DFT results

D022 NbAl3 [I4/mmm, #139], Ge on the Al site (site 2 of 2), 1 in 27 by r²SCAN (remark: doubtful: it includes the strain energy of another functional's geometry) => energy of substitution 0.66 eV
TiO2 [C2221], F substituting for O (site 3 of 3), 1 in 24 by r²SCAN (remark: doubtful: it includes the strain energy of another functional's geometry) => energy of substitution 0.73 eV
NaTl-type LiAl, In on the Li site, 1 in 16 by LDA (remark: doubtful: it includes the strain energy of another functional's geometry) => energy of substitution 1.22 eV
wurtzite SnC [P63mc], Sb substituting for Sn, 1 in 18 by GGA-PBEsol => energy of substitution 1.76 eV